Simulation summary

Within CCSD(T)//ωB97X-D3(BJ), the gas-phase dissociative electron attachment e⁻ + WO2F → WOF⁻ + O (remark: not checked against measurements; some of this molecule's thresholds have a large triples correction; a ground state's spin is unsure) is found to have a reaction threshold energy from thermochemistry at 0 K of 5.29 eV. Within CCSD(T)//ωB97X-D3(BJ), the electron-attachment-induced cleavage of vapor-phase ReO3(OH) into neutral ReO2(OH) and the atomic oxygen anion (remark: not checked against measurements; some of this molecule's thresholds have a large triples correction) is found to have a reaction threshold energy from thermochemistry at 0 K of 4.45 eV. the gas-phase dissociative electron attachment e⁻ + MoCpH(CO)3 → MoH(CO)3⁻ + Cp was studied in B2GP-PLYP-D3(BJ)//ωB97X-D3(BJ) (remark: not checked against measurements), where its reaction threshold energy from thermochemistry at 0 K equals 2.13 eV. the gas-phase dissociative electron attachment e⁻ + Zr(OEt)2 → Zr(OEt) + OEt⁻ was studied in r2SCAN-D4//ωB97X-D3(BJ) (remark: not checked against measurements; a ground state's spin is unsure), where its reaction threshold energy from thermochemistry at 0 K equals 3.35 eV. Within B2GP-PLYP-D3(BJ)//ωB97X-D3(BJ), SiF2⁻ formation through loss of neutral NH2 in DEA to gaseous SiF2(NH2) (remark: not checked against measurements) is found to have a reaction threshold energy from thermochemistry at 0 K of 2.31 eV. Within PBE0-D3(BJ)//ωB97X-D3(BJ), the electron-attachment-induced cleavage of vapor-phase GeClBr3 into neutral GeClBr2 and the atomic bromine anion (remark: not checked against measurements) is found to have a reaction threshold energy from thermochemistry at 0 K of -0.20 eV. the EI fragmentation Si3H8 + e⁻ → [SiH3]⁺ + Si2H5 + 2e⁻ (gas phase) was studied in PBE0-D3(BJ)//ωB97X-D3(BJ) (remark: not checked against measurements), where its reaction threshold energy from thermochemistry at 0 K equals 11.34 eV. Within B2GP-PLYP-D3(BJ)//ωB97X-D3(BJ), the gas-phase ion-pair formation e⁻ + ZnMePh → ZnMe⁺ + Ph⁻ + e⁻ (remark: not checked against measurements) is found to have a reaction threshold energy from thermochemistry at 0 K of 9.76 eV. the gas-phase ion-pair formation e⁻ + SeMeBr → SeMe⁺ + Br⁻ + e⁻ was studied in B2GP-PLYP-D3(BJ)//ωB97X-D3(BJ) (remark: not checked against measurements), where its reaction threshold energy from thermochemistry at 0 K equals 7.71 eV. Within ωB97M-V//ωB97X-D3(BJ), the fragmentation of gaseous NiCl(OH) into NiCl and OH⁻ upon electron capture (remark: not checked against measurements; an electronic state is unsure) is found to have a reaction threshold energy from thermochemistry at 0 K of 1.93 eV. Within r2SCAN-D4//ωB97X-D3(BJ), the process MoClBr2(g) + e⁻ → MoBr2(g) + Cl⁺(g) + 2e⁻ (remark: not checked against measurements) is found to have a reaction threshold energy from thermochemistry at 0 K of 17.05 eV. the gas-phase dissociative ionization e⁻ + AlCl2(Me-amd) → AlCl(Me-amd) + Cl⁺ + 2 e⁻ (Me-amd: N,N'-dimethylacetamidinato) was studied in PBE0-D3(BJ)//ωB97X-D3(BJ) (remark: not checked against measurements), where its reaction threshold energy from thermochemistry at 0 K equals 18.19 eV. Within B2GP-PLYP-D3(BJ)//ωB97X-D3(BJ), the process ZnHF(g) + e⁻ → ZnH(g) + F⁺(g) + 2e⁻ (remark: not checked against measurements) is found to have a reaction threshold energy from thermochemistry at 0 K of 22.83 eV. the gas-phase ion-pair formation e⁻ + GaMe(OAc) → Ga(OAc)⁺ + CH3⁻ + e⁻ was studied in CCSD(T)//ωB97X-D3(BJ) (remark: not checked against measurements), where its reaction threshold energy from thermochemistry at 0 K equals 9.98 eV. Within ωB97M-V//ωB97X-D3(BJ), the gas-phase reaction e + W(CF3)F5 → W(CF3)F4⁺ + F + 2e with rearrangement of the fragment ion (remark: not checked against measurements) is found to have a reaction threshold energy from thermochemistry at 0 K of 13.39 eV. Within r2SCAN-D4//ωB97X-D3(BJ), the gas-phase dissociative ionization e⁻ + Rh(thd)(CO)2 → Rh(CO)2 + thd⁺ (rearranged) + 2 e⁻ (thd: 2,2,6,6-tetramethyl-3,5-heptanedionato) (remark: not checked against measurements) is found to have a reaction threshold energy from thermochemistry at 0 K of 10.40 eV. the process AlCl(OH)2(g) + e⁻ → Al(OH)2(g) + Cl⁺(g) + 2e⁻ was studied in PBE0-D3(BJ)//ωB97X-D3(BJ) (remark: not checked against measurements), where its reaction threshold energy from thermochemistry at 0 K equals 17.93 eV. the gas-phase ion-pair process e⁻ + Sn(NH2)2 → Sn(NH2)⁺ + NH2⁻ + e⁻ was studied in B2GP-PLYP-D3(BJ)//ωB97X-D3(BJ) (remark: not checked against measurements), where its reaction threshold energy from thermochemistry at 0 K equals 9.12 eV. Within r2SCAN-D4//ωB97X-D3(BJ), the process SiHF2Cl(g) + e⁻ → SiF2Cl(g) + H⁺(g) + 2e⁻ (remark: not checked against measurements) is found to have a reaction threshold energy from thermochemistry at 0 K of 17.52 eV. the gas-phase dissociative electron attachment e⁻ + Zr(SH)3 → Zr(SH)2⁻ + SH was studied in ωB97M-V//ωB97X-D3(BJ) (remark: not checked against measurements), where its reaction threshold energy from thermochemistry at 0 K equals 2.49 eV. the gas-phase dissociative ionization e⁻ + ScCp3 → ScCp2 + Cp⁺ + 2 e⁻ was studied in r2SCAN-D4//ωB97X-D3(BJ) (remark: not checked against measurements), where its reaction threshold energy from thermochemistry at 0 K equals 11.13 eV. Within B2GP-PLYP-D3(BJ)//ωB97X-D3(BJ), the gas-phase ion-pair formation e⁻ + GeHMe2Cl → GeHMe2⁺ + Cl⁻ + e⁻ (remark: not checked against measurements) is found to have a reaction threshold energy from thermochemistry at 0 K of 7.55 eV. Within B2GP-PLYP-D3(BJ)//ωB97X-D3(BJ), the gas-phase dissociative ionization e⁻ + Al(CH2Ph)Cl2 → Al(CH2Ph)Cl⁺ (rearranged) + Cl + 2 e⁻ (remark: not checked against measurements) is found to have a reaction threshold energy from thermochemistry at 0 K of 11.44 eV. Within PBE0-D3(BJ)//ωB97X-D3(BJ), the gas-phase ion-pair formation e⁻ + SiMe3(SMe) → SiMe2(SMe)⁺ + CH3⁻ + e⁻ (remark: not checked against measurements) is found to have a reaction threshold energy from thermochemistry at 0 K of 9.84 eV.